Relaxed structures from a DFT study of MoO2Br2 adsorbed on Mo(321) precovered with 7.2 CH3 per nm²

They can include metastable forms and reference structures, such as a clean host or a free molecule. Learned potentials proposed many of the starting structures, and made any amorphous part.

A slab (Br2C8H24Mo67O2), relaxed in rev-vdW-DF2 with the first 30 atoms held:
103
Lattice="9.9571 0 0 -1.9914 11.1768 0 0 0 25" pbc="T T F"
Mo 0 0 6
Mo 7.966 1.863 6
Mo 5.974 3.726 6
Mo 3.983 5.588 6
Mo 1.991 7.451 6
Mo 0 9.314 6
Mo 2.987 0.532 6.841
Mo 0.996 2.395 6.841
Mo 8.961 4.258 6.841
Mo 6.97 6.121 6.841
Mo 4.978 7.983 6.841
Mo 2.987 9.846 6.841
Mo 5.974 1.065 7.683
Mo 3.983 2.927 7.683
Mo 1.991 4.79 7.683
Mo 0 6.653 7.683
Mo 7.966 8.516 7.683
Mo 5.974 10.379 7.683
Mo 8.961 1.597 8.525
Mo 6.97 3.46 8.525
Mo 4.978 5.322 8.525
Mo 2.987 7.185 8.525
Mo 0.996 9.048 8.525
Mo -0.996 10.911 8.525
Mo 3.983 0.266 9.366
Mo 1.991 2.129 9.366
Mo 0 3.992 9.366
Mo 7.966 5.854 9.366
Mo 5.974 7.717 9.366
Mo 3.983 9.58 9.366
Mo 6.976 0.813 10.219
Mo 4.988 2.638 10.194
Mo 2.99 4.53 10.2
Mo 1.017 6.404 10.234
Mo -0.973 8.251 10.201
Mo 6.987 10.142 10.2
Mo 6.014 5.051 11.02
Mo 0.025 1.327 11.064
Mo 7.988 3.181 11.057
Mo 4.016 6.903 11.059
Mo 2.009 8.759 11.12
Mo 0.042 10.601 11.06
Mo 7.024 7.515 11.833
Mo 4.979 9.32 11.848
Mo 2.98 1.841 11.922
Mo 1.027 3.722 11.87
Mo -0.969 5.59 11.885
Mo 2.975 11.172 11.921
Mo 7.944 0.439 12.738
Mo 4.038 4.155 12.683
Mo 7.978 9.831 12.712
Mo 6.02 2.347 12.803
Mo 1.998 5.969 12.832
Mo 0.003 7.942 12.838
Mo 0.961 1.032 13.436
Mo 6.971 4.908 13.408
Mo 4.995 6.707 13.459
Mo 8.923 2.977 13.561
Mo 2.962 8.593 13.561
Mo 1 10.435 13.674
Mo 7.818 7.24 14.334
Mo 5.904 9.056 14.331
Mo 3.96 1.51 14.437
Mo 1.783 3.399 14.383
Mo -0.228 5.342 14.383
Mo 3.987 10.876 14.375
O 3.259 6.805 14.565
H 6.13 2.526 14.773
C 7.053 3.214 14.843
H 0.382 7.602 14.801
C 1.038 8.546 14.956
Mo 3.726 4.898 15.075
H 6.564 4.163 15.26
C 0.191 1.885 15.432
H 1.886 8.097 15.513
H 0.243 0.777 15.555
H 9.11 2.121 15.726
O 3.362 2.985 15.681
H 0.482 9.073 15.735
H 7.498 2.825 15.771
C 2.732 0.055 15.932
H 7.27 9.898 15.936
C 7.497 8.806 16
H -0.286 10.851 16.027
H -1.358 8.785 16.065
C 5.506 0.997 16.227
H 0.821 2.31 16.242
C 8.462 5.995 16.177
C 4.598 9.414 16.189
H 6.619 0.95 16.271
H 7.362 6.19 16.263
H 4.794 8.323 16.304
H 2.705 1.043 16.421
H 3.511 9.486 16.375
H 5.269 2.029 16.531
H 8.516 4.927 16.472
Br 1.429 5.123 16.495
H 1.397 10.599 16.542
H 7.084 8.425 16.946
H 5.107 0.34 17.009
H -0.994 6.585 16.958
H 5.111 9.94 17.01
Br 5.088 5.22 17.235

A slab (Br2C8H24Mo67O2), relaxed in rev-vdW-DF2 with the first 30 atoms held:
103
Lattice="9.9571 0 0 -1.9914 11.1768 0 0 0 25" pbc="T T F"
Mo 0 0 6
Mo 7.966 1.863 6
Mo 5.974 3.726 6
Mo 3.983 5.588 6
Mo 1.991 7.451 6
Mo 0 9.314 6
Mo 2.987 0.532 6.841
Mo 0.996 2.395 6.841
Mo 8.961 4.258 6.841
Mo 6.97 6.121 6.841
Mo 4.978 7.983 6.841
Mo 2.987 9.846 6.841
Mo 5.974 1.065 7.683
Mo 3.983 2.927 7.683
Mo 1.991 4.79 7.683
Mo 0 6.653 7.683
Mo 7.966 8.516 7.683
Mo 5.974 10.379 7.683
Mo 8.961 1.597 8.525
Mo 6.97 3.46 8.525
Mo 4.978 5.322 8.525
Mo 2.987 7.185 8.525
Mo 0.996 9.048 8.525
Mo -0.996 10.911 8.525
Mo 3.983 0.266 9.366
Mo 1.991 2.129 9.366
Mo 0 3.992 9.366
Mo 7.966 5.854 9.366
Mo 5.974 7.717 9.366
Mo 3.983 9.58 9.366
Mo 6.976 0.813 10.219
Mo 4.988 2.638 10.194
Mo 2.99 4.53 10.201
Mo 1.017 6.404 10.233
Mo -0.973 8.251 10.201
Mo 6.987 10.142 10.2
Mo 6.013 5.051 11.021
Mo 0.025 1.327 11.064
Mo 7.988 3.181 11.056
Mo 4.016 6.903 11.058
Mo 2.009 8.759 11.12
Mo 0.042 10.602 11.06
Mo 7.023 7.515 11.833
Mo 4.979 9.32 11.849
Mo 2.98 1.841 11.922
Mo 1.027 3.723 11.87
Mo -0.969 5.59 11.885
Mo 2.975 11.173 11.922
Mo 7.944 0.439 12.738
Mo 4.038 4.154 12.684
Mo 7.978 9.831 12.711
Mo 6.02 2.347 12.803
Mo 1.998 5.97 12.831
Mo 0.004 7.943 12.838
Mo 0.961 1.032 13.435
Mo 6.971 4.909 13.409
Mo 4.994 6.708 13.459
Mo 8.922 2.978 13.561
Mo 2.962 8.593 13.561
Mo 1 10.435 13.674
Mo 7.816 7.241 14.334
Mo 5.903 9.057 14.331
Mo 3.959 1.511 14.437
Mo 1.781 3.401 14.384
Mo -0.228 5.343 14.384
Mo 3.986 10.877 14.375
O 3.256 6.804 14.563
H 6.132 2.528 14.776
C 7.053 3.217 14.845
H 0.383 7.603 14.802
C 1.039 8.547 14.956
Mo 3.726 4.899 15.075
H 6.563 4.167 15.26
C 0.189 1.882 15.43
H 1.887 8.097 15.513
H 0.246 0.774 15.552
H 9.106 2.112 15.723
O 3.361 2.986 15.682
H 0.484 9.075 15.736
H 7.5 2.832 15.774
C 2.731 0.058 15.933
H 7.273 9.905 15.93
C 7.5 8.812 15.997
H -0.286 10.851 16.028
H -1.355 8.791 16.058
C 5.505 1 16.226
H 0.816 2.309 16.241
C 8.461 5.998 16.177
C 4.601 9.418 16.19
H 6.617 0.955 16.271
H 7.361 6.195 16.262
H 4.797 8.327 16.305
H 2.701 1.046 16.423
H 3.513 9.489 16.375
H 5.265 2.031 16.53
H 8.514 4.932 16.475
Br 1.427 5.122 16.496
H 1.397 10.604 16.544
H 7.09 8.434 16.946
H 5.106 0.342 17.008
H -0.996 6.59 16.958
H 5.114 9.944 17.01
Br 5.088 5.226 17.235

A slab (Br2C8H24Mo67O2), relaxed in rev-vdW-DF2 with the first 30 atoms held:
103
Lattice="9.9571 0 0 -1.9914 11.1768 0 0 0 25" pbc="T T F"
Mo 0 0 6
Mo 7.966 1.863 6
Mo 5.974 3.726 6
Mo 3.983 5.588 6
Mo 1.991 7.451 6
Mo 0 9.314 6
Mo 2.987 0.532 6.841
Mo 0.996 2.395 6.841
Mo 8.961 4.258 6.841
Mo 6.97 6.121 6.841
Mo 4.978 7.983 6.841
Mo 2.987 9.846 6.841
Mo 5.974 1.065 7.683
Mo 3.983 2.927 7.683
Mo 1.991 4.79 7.683
Mo 0 6.653 7.683
Mo 7.966 8.516 7.683
Mo 5.974 10.379 7.683
Mo 8.961 1.597 8.525
Mo 6.97 3.46 8.525
Mo 4.978 5.322 8.525
Mo 2.987 7.185 8.525
Mo 0.996 9.048 8.525
Mo -0.996 10.911 8.525
Mo 3.983 0.266 9.366
Mo 1.991 2.129 9.366
Mo 0 3.992 9.366
Mo 7.966 5.854 9.366
Mo 5.974 7.717 9.366
Mo 3.983 9.58 9.366
Mo 6.984 0.806 10.214
Mo 4.995 2.651 10.205
Mo 2.985 4.54 10.189
Mo 1.005 6.405 10.238
Mo -0.975 8.258 10.209
Mo 6.984 10.144 10.22
Mo 6.021 5.054 11.033
Mo 4.009 6.908 11.037
Mo 0.014 1.338 11.056
Mo 8.009 3.173 11.084
Mo 2.01 8.761 11.103
Mo 0.042 10.625 11.1
Mo 7.021 7.479 11.829
Mo 2.974 1.854 11.873
Mo 1.011 3.704 11.875
Mo -0.975 5.601 11.893
Mo 4.981 9.325 11.853
Mo 3.01 11.169 11.887
Mo 4.011 4.171 12.644
Mo 5.975 2.324 12.743
Mo 7.97 9.792 12.713
Mo 7.956 0.454 12.81
Mo 2.001 5.983 12.822
Mo -0.013 7.955 12.847
Mo 4.992 6.714 13.446
Mo 6.925 4.85 13.479
Mo 2.941 8.586 13.534
Mo 0.972 1.011 13.569
Mo 8.95 3.004 13.61
Mo 1 10.464 13.572
Mo 4.1 1.627 14.319
Mo 1.876 3.448 14.342
Mo 7.824 7.192 14.344
Mo 5.895 8.996 14.325
Mo -0.19 5.311 14.386
Mo 3.928 10.846 14.388
O 3.251 6.809 14.559
H 8.089 0.529 14.888
H 0.305 7.786 14.882
C 9.03 1.2 14.966
C 1.059 8.649 14.978
Mo 3.803 4.934 15.086
H 9.787 0.423 15.217
C 7.272 3.369 15.175
H 6.667 2.466 15.31
H 6.563 4.21 15.448
H 1.891 8.127 15.495
C 1.964 0.276 15.629
O 3.433 2.981 15.619
H 0.616 9.272 15.767
H 8.869 1.713 15.927
H 2.974 0.08 16.027
H 7.997 3.416 16.003
C 7.47 8.752 16.017
H 7.198 9.831 15.997
H 1.716 1.258 16.072
H -1.386 8.765 16.085
H -0.684 10.708 16.1
C 8.551 6.073 16.21
C 4.582 9.364 16.178
C 5.34 0.865 16.274
H 7.447 6.203 16.343
H 4.774 8.272 16.286
H 3.496 9.436 16.364
H 5.065 1.897 16.546
Br 1.479 5.025 16.485
H 6.409 0.799 16.554
H 8.694 5.042 16.574
H -0.898 6.738 16.924
H 7.064 8.332 16.949
H 4.785 0.211 16.966
H 5.091 9.877 17.009
Br 5.065 5.334 17.283

A slab (Br2C8H24Mo67O2), relaxed in rev-vdW-DF2 with the first 30 atoms held:
103
Lattice="9.9571 0 0 -1.9914 11.1768 0 0 0 25" pbc="T T F"
Mo 0 0 6
Mo 7.966 1.863 6
Mo 5.974 3.726 6
Mo 3.983 5.588 6
Mo 1.991 7.451 6
Mo 0 9.314 6
Mo 2.987 0.532 6.841
Mo 0.996 2.395 6.841
Mo 8.961 4.258 6.841
Mo 6.97 6.121 6.841
Mo 4.978 7.983 6.841
Mo 2.987 9.846 6.841
Mo 5.974 1.065 7.683
Mo 3.983 2.927 7.683
Mo 1.991 4.79 7.683
Mo 0 6.653 7.683
Mo 7.966 8.516 7.683
Mo 5.974 10.379 7.683
Mo 8.961 1.597 8.525
Mo 6.97 3.46 8.525
Mo 4.978 5.322 8.525
Mo 2.987 7.185 8.525
Mo 0.996 9.048 8.525
Mo -0.996 10.911 8.525
Mo 3.983 0.266 9.366
Mo 1.991 2.129 9.366
Mo 0 3.992 9.366
Mo 7.966 5.854 9.366
Mo 5.974 7.717 9.366
Mo 3.983 9.58 9.366
Mo 6.992 0.8 10.191
Mo 4.99 2.646 10.187
Mo 2.977 4.531 10.186
Mo 1.005 6.404 10.243
Mo -0.976 8.269 10.217
Mo 7 10.13 10.192
Mo 0.039 1.289 11.043
Mo 7.992 3.178 11.045
Mo 6.016 5.059 11.026
Mo 4.013 6.902 11.05
Mo 2.024 8.757 11.113
Mo 0.038 10.61 11.088
Mo 7.019 7.484 11.835
Mo 4.975 -0.001 11.898
Mo 2.957 1.855 11.922
Mo 0.995 3.729 11.903
Mo -0.98 5.608 11.92
Mo 5.013 9.319 11.862
Mo 3.998 4.179 12.646
Mo 7.954 0.49 12.731
Mo 5.974 2.358 12.684
Mo 2.015 5.974 12.85
Mo 0.074 7.927 12.84
Mo 8.016 9.814 12.831
Mo 8.894 2.929 13.416
Mo 1.003 1.114 13.504
Mo 6.903 4.77 13.525
Mo 5.03 6.679 13.459
Mo 2.979 8.575 13.547
Mo 1.116 10.483 13.651
Mo 7.815 7.244 14.29
Mo 5.84 9.064 14.284
Mo 4.1 1.663 14.404
Mo 1.785 3.39 14.429
Mo -0.338 5.314 14.442
Mo 4.06 10.956 14.355
O 3.291 6.788 14.571
H -1.363 10.182 14.742
H 0.476 7.587 14.753
C 1.071 8.582 14.904
Mo 3.797 4.878 15.07
C 7.863 9.414 15.228
C 8.011 3.689 15.347
H 8.004 2.584 15.475
H 1.931 8.176 15.488
H 0.312 0.849 15.609
O 3.436 3.032 15.72
H 6.989 4.025 15.655
H 0.483 9.085 15.675
C 0.725 1.873 15.799
H -1.411 8.871 15.901
H 7.245 10.044 15.9
C 1.178 11.175 15.914
H 6.911 1.162 15.966
C 5.809 1.318 16.029
H 8.688 4.068 16.135
H 5.712 2.406 16.16
C 4.772 9.622 16.23
H 0.146 10.911 16.182
H -0.109 2.401 16.272
C 8.601 6.502 16.296
H 3.322 0.97 16.417
H 7.527 6.84 16.407
H 5.078 8.551 16.374
H 1.863 10.48 16.417
Br 1.446 5.127 16.488
H 3.712 9.608 16.537
H 1.507 1.746 16.557
H -0.713 7.267 16.759
H 5.446 0.833 16.947
H 8.602 5.644 16.976
H 5.327 10.221 16.97
Br 5.218 5.347 17.173

A slab (Br2C8H24Mo67O2), relaxed in rev-vdW-DF2 with the first 30 atoms held:
103
Lattice="9.9571 0 0 -1.9914 11.1768 0 0 0 25" pbc="T T F"
Mo 0 0 6
Mo 7.966 1.863 6
Mo 5.974 3.726 6
Mo 3.983 5.588 6
Mo 1.991 7.451 6
Mo 0 9.314 6
Mo 2.987 0.532 6.841
Mo 0.996 2.395 6.841
Mo 8.961 4.258 6.841
Mo 6.97 6.121 6.841
Mo 4.978 7.983 6.841
Mo 2.987 9.846 6.841
Mo 5.974 1.065 7.683
Mo 3.983 2.927 7.683
Mo 1.991 4.79 7.683
Mo 0 6.653 7.683
Mo 7.966 8.516 7.683
Mo 5.974 10.379 7.683
Mo 8.961 1.597 8.525
Mo 6.97 3.46 8.525
Mo 4.978 5.322 8.525
Mo 2.987 7.185 8.525
Mo 0.996 9.048 8.525
Mo -0.996 10.911 8.525
Mo 3.983 0.266 9.366
Mo 1.991 2.129 9.366
Mo 0 3.992 9.366
Mo 7.966 5.854 9.366
Mo 5.974 7.717 9.366
Mo 3.983 9.58 9.366
Mo 6.98 0.81 10.226
Mo 4.996 2.648 10.207
Mo 2.989 4.539 10.191
Mo 1.008 6.403 10.235
Mo -0.975 8.258 10.206
Mo 6.983 10.146 10.219
Mo 6.016 5.049 11.033
Mo 4.008 6.907 11.04
Mo 0.017 1.336 11.056
Mo 8.007 3.168 11.082
Mo 2.009 8.762 11.101
Mo 0.043 10.622 11.096
Mo 7.02 7.489 11.824
Mo 2.985 1.852 11.871
Mo 1.011 3.705 11.874
Mo -0.974 5.598 11.883
Mo 4.981 9.322 11.853
Mo 3.008 11.169 11.892
Mo 4.011 4.162 12.657
Mo 7.97 9.787 12.71
Mo 7.96 0.434 12.81
Mo 5.993 2.326 12.797
Mo 1.998 5.982 12.815
Mo -0.013 7.947 12.844
Mo 6.921 4.873 13.44
Mo 4.978 6.716 13.447
Mo 2.933 8.592 13.54
Mo 0.979 1.014 13.558
Mo 8.966 2.984 13.594
Mo 0.989 10.456 13.572
Mo 4.065 1.596 14.335
Mo 1.886 3.45 14.34
Mo 7.828 7.182 14.337
Mo 5.9 8.988 14.33
Mo -0.199 5.295 14.38
Mo 3.922 10.825 14.395
O 3.237 6.818 14.561
H 8.097 0.525 14.899
H 0.293 7.78 14.883
C 9.049 1.177 14.97
C 7.085 3.291 14.978
C 1.05 8.642 14.98
H 6.43 2.41 15.119
Mo 3.793 4.955 15.098
H 9.794 0.384 15.203
H 6.507 4.143 15.436
H 1.876 8.119 15.504
C 1.986 0.275 15.638
O 3.436 2.983 15.619
H 7.93 3.172 15.682
H 0.607 9.273 15.761
H 8.92 1.684 15.941
H 1.673 1.252 16.05
C 7.467 8.709 16.035
H 7.213 9.792 16.035
H 2.981 0.124 16.09
H -1.389 8.7 16.115
H -0.656 10.69 16.092
C 8.496 5.972 16.187
C 4.581 9.346 16.182
C 5.335 0.842 16.288
H 7.394 6.136 16.296
H 4.781 8.255 16.286
H 3.494 9.406 16.369
H 6.412 0.807 16.545
H 8.592 4.916 16.503
Br 1.463 5.03 16.482
H 5.034 1.863 16.574
H -0.958 6.587 16.948
H 4.813 0.167 16.984
H 7.047 8.277 16.956
H 5.086 9.861 17.014
Br 5.065 5.292 17.296

A slab (C8H24Mo66), relaxed in rev-vdW-DF2 with the first 30 atoms held:
98
Lattice="9.9571 0 0 -1.9914 11.1768 0 0 0 25" pbc="T T F"
Mo 0 0 6
Mo 7.966 1.863 6
Mo 5.974 3.726 6
Mo 3.983 5.588 6
Mo 1.991 7.451 6
Mo 0 9.314 6
Mo 2.987 0.532 6.841
Mo 0.996 2.395 6.841
Mo 8.961 4.258 6.841
Mo 6.97 6.121 6.841
Mo 4.978 7.983 6.841
Mo 2.987 9.846 6.841
Mo 5.974 1.065 7.683
Mo 3.983 2.927 7.683
Mo 1.991 4.79 7.683
Mo 0 6.653 7.683
Mo 7.966 8.516 7.683
Mo 5.974 10.379 7.683
Mo 8.961 1.597 8.525
Mo 6.97 3.46 8.525
Mo 4.978 5.322 8.525
Mo 2.987 7.185 8.525
Mo 0.996 9.048 8.525
Mo -0.996 10.911 8.525
Mo 3.983 0.266 9.366
Mo 1.991 2.129 9.366
Mo 0 3.992 9.366
Mo 7.966 5.854 9.366
Mo 5.974 7.717 9.366
Mo 3.983 9.58 9.366
Mo 6.977 0.812 10.233
Mo 4.988 2.646 10.209
Mo 3.014 4.519 10.223
Mo 1.013 6.398 10.214
Mo -0.976 8.25 10.206
Mo 6.982 10.127 10.223
Mo 6.004 5.038 11.04
Mo 0.024 1.317 11.073
Mo 7.99 3.174 11.061
Mo 4.027 6.907 11.051
Mo 2.016 8.778 11.065
Mo 0.034 10.609 11.066
Mo 3.01 1.845 11.903
Mo 1.036 3.707 11.863
Mo -0.961 5.578 11.892
Mo 6.994 7.494 11.876
Mo 4.999 9.323 11.855
Mo 2.972 11.173 11.936
Mo 2.041 6.025 12.726
Mo 7.975 9.828 12.745
Mo 7.936 0.439 12.78
Mo 6.009 2.386 12.816
Mo 4.027 4.218 12.756
Mo 0.021 7.942 12.813
Mo 6.983 4.95 13.429
Mo 2.999 8.516 13.441
Mo 0.947 1.066 13.456
Mo 8.916 2.968 13.533
Mo 4.979 6.711 13.452
Mo 1.008 10.382 13.65
Mo 1.889 3.435 14.201
Mo -0.062 5.329 14.259
Mo 3.891 1.424 14.394
Mo 7.902 7.205 14.367
Mo 5.898 9.014 14.367
Mo 4 10.899 14.368
H 6.059 2.608 14.784
C 7.015 3.249 14.845
H 0.456 7.628 14.848
C 1.219 8.48 14.93
H 2.154 7.877 15.207
H 6.579 4.217 15.287
C 0.279 2.095 15.447
H 7.509 2.802 15.719
H 0.345 1.043 15.786
H 9.258 2.439 15.827
C 2.681 0.06 15.875
H 0.93 8.942 15.885
H -0.328 10.825 15.949
C 7.524 8.742 16.041
H 7.28 9.83 15.993
H 1.026 2.662 16.079
H -1.325 8.744 16.073
C 5.377 1.055 16.2
C -1.058 5.955 16.197
C 4.609 9.534 16.206
H 2.588 1.095 16.283
H 4.841 8.449 16.338
H 6.457 1.214 16.374
H 4.933 2.07 16.367
H 3.52 9.568 16.386
H 9.062 4.883 16.453
H 7.836 6.123 16.479
H 1.332 10.682 16.572
H -0.434 6.56 16.875
H 4.993 0.418 17.007
H 7.148 8.355 17.001
H 5.114 10.095 17.008
